Computed values

NbFeSb (space group F-43m) was studied in r2SCAN, where its lowest zone-center optical phonon frequency (negative if imaginary) equals 207.4 1/cm.